First-principles data

| formula | space group | system | method | remark | result |
|---|---|---|---|---|---|
| CSi3 | P3m1 | - | DFT (PBEsol) | - | volume 14.5 Å³/atom |
| LiAgMgTe2 | C2/m, #12 | - | PET-OMat-S (machine-learned potential) | without LO-TO splitting | top optical phonon 281 cm-1 |
| PbSi7C8 | P3m1 | -0.75% uniaxial strain along [0001] | PET-MAD-S 1.6 (machine-learned potential) | - | energy relative to the unstrained cell 0.949 meV/atom; uniaxial stress, positive in tension -3.474 GPa |
| MgCd3Se4 | P3m1, #156 | - | MACE-MPA-0 (machine-learned potential) | - | volume 29.5 Å³/atom |
| Zr2Cd | I4/mmm, #139 | - | r2SCAN meta-GGA | - | density of states within about 0.2 eV of the Fermi level 0.790 states/eV per atom; mean Fermi velocity 3.588 10⁵ m/s |
| TiSnTe4 | P2/m, #10 | +2% uniaxial strain parallel to [010] | r2SCAN+D3(BJ)-ATM | - | volume 30.8 Å³/atom |
| LiNbO3-type lithium tantalate | - | +1% (0001) biaxial strain, out-of-plane dimension fixed | PET-MAD-S 1.6 (machine-learned potential) | - | energy relative to the unstrained cell 1.770 meV/atom; mean in-plane stress, positive in tension 2.655 GPa |
| PbCdSSe | P-6m2 | at 1.5 GPa | PBE+D3(BJ) | - | lattice constant a 4.703 Å; lattice constant c 12.73 Å; density 5.865 g/cm³; mean distance to the nearest neighbour 2.653 Å; shortest distance from S to its first shell of neighbours 2.584 Å; longest distance from S to its first shell of neighbours 2.717 Å |